Calculated properties

KTa2RuSe3 in P2_1/m by vdW-DF3-opt2 => crystallographic density D_x 7.66 g/cm3, formation energy with respect to competing phases 108 meV/atom, DOS at the Fermi level 0.24 per eV per atom
bct Sn in I4/mmm by r2SCAN+rVV10 => crystallographic density D_x 7.33 g/cm3, formation energy with respect to competing phases 176 meV/atom, atomization energy per atom 3.24 eV atom⁻¹, DOS at the Fermi level 0.50 per eV per atom; vs measured: Sn (I41/amd): cohesive energy = 3.12 eV per atom (0 K); Sn (β (white), I41/amd): density = 7.31 g/cm³ (293 K)
Re2IrAl3Ge2 in P4mm by DFT (r2SCAN) => crystallographic density D_x 11.58 g/cm3, formation energy with respect to competing phases 118 meV/atom, atomization energy per atom 5.43 eV atom⁻¹, DOS at the Fermi level 0.18 per eV per atom
SiP in P-3c1 by r2SCAN+rVV10 => crystallographic density D_x 2.30 g/cm3, formation energy with respect to competing phases 14 meV/atom, atomization energy per atom 4.34 eV atom⁻¹; vs measured: SiP (Cmc21): density = 2.4 g/cm³ (powder)
NdPdSn in P-62m by DFT (r2SCAN) => crystallographic density D_x 8.87 g/cm3, formation energy with respect to competing phases -73 meV/atom, DOS at the Fermi level 0.32 per eV per atom
LuBiTi2O7 in Ima2 by r2SCAN+U => crystallographic density D_x 7.31 g/cm3, formation energy with respect to competing phases 23 meV/atom
AlIr2O6 in Pnnm by DFT (r2SCAN) => crystallographic density D_x 9.26 g/cm3, formation energy with respect to competing phases 35 meV/atom, atomization energy per atom 5.42 eV atom⁻¹, DOS at the Fermi level 0.32 per eV per atom
AcBeSi in P6_3/mmc by DFT (r2SCAN) => crystallographic density D_x 6.52 g/cm3, formation energy with respect to competing phases 5 meV/atom, atomization energy per atom 4.49 eV atom⁻¹, DOS at the Fermi level 0.41 per eV per atom